First-principles data

1. BiSbSeTe₂ in C2/m: PET-MAD-S 1.6+D3(BJ) (machine-learned potential) frequency of the lowest Γ-point optical mode (negative values denote imaginary frequencies) 40.45 cm⁻¹
2. CsTlClBr in P4mm: DFT (PBE) frequency of the lowest Γ-point optical mode (negative values denote imaginary frequencies) 22.07 cm⁻¹, average high-frequency dielectric constant 3.186